{"formula": "Ru", "sg": "No. 194", "case": "adsorbed atomic H on the (0001) surface, H coordinated to 1 edge Ru and 2 terrace Ru in an fcc site at the A step (close-packed, square microfacet) of the unreconstructed stepped (01-19) surface, 10.5 Å mean terrace width, A/B steps alternating, 1 H every 8.1 Å along the step", "xc": "PBEsol", "remark": "not checked against measurements", "E − E(most stable terrace site) [eV]": 0.06}